Calculated properties

Within LAK on r2SCAN geometries, an O atom (bonded to 2 In, 1 Ga and 1 Zn at 2.03 to 2.21 Å) in low-density amorphous InGaZnO4 (4.75 g/cm³) (melt-quench model no. 1, without defects) (remark: such values missed their lab check; a learned potential made the glass) is found to have a ¹⁷O QCC (C_Q) of -1.33 MHz.
Within HSE06 on r2SCAN geometries, an O atom (bonded to 2 Ga and 1 Zn; 3.44 Å from the defect) at interstitial H (charge -1; as a hydroxyl; nearest metals Ga at 2.3 Å, Zn at 2.5 Å, Ga at 2.8 Å, Zn at 2.8 Å and Ga at 2.9 Å) in amorphous indium gallium zinc oxide with an atomic ratio of In:Ga:Zn = 1:3:2 (remark: such values missed their lab check; a learned potential made the glass; metals trap two of the electrons, and in HSE06 such forms are almost never as stable as charge +1) is found to have a ¹⁷O QCC (C_Q) of 5.75 MHz.
An O atom (bonded to 1 In and 2 Zn; to 2 In and 1 Zn without the defect; 2.83 Å from the defect) at an O vacancy holding two H (charge 0; as two H on metals; the missing O was bonded to 1 In, 1 Ga and 2 Zn; nearest metals Zn at 2.0 Å, Zn at 2.0 Å, Ga at 2.5 Å, In at 2.8 Å and Zn at 3.1 Å) in amorphous indium gallium zinc oxide with an atomic ratio of In:Ga:Zn = 2:1:2 was studied in HSE06 on r2SCAN geometries (remark: such values missed their lab check; a learned potential made the glass; includes a lasting rearrangement of the glass), where its ¹⁷O QCC (C_Q) equals 3.77 MHz.
An O atom (bonded to 4 In; 3.77 Å from the defect) at interstitial H (charge +1; as a hydroxyl; nearest metals In at 2.4 Å, Ga at 2.7 Å, In at 2.7 Å, In at 2.8 Å and In at 2.9 Å) in amorphous In-Ga oxide (In:Ga = 3:1) was studied in DFT (r2SCAN) (remark: such values missed their lab check; a learned potential made the glass), where its ¹⁷O QCC (C_Q) equals 1.54 MHz and its electric field gradient asymmetry parameter equals 0.55.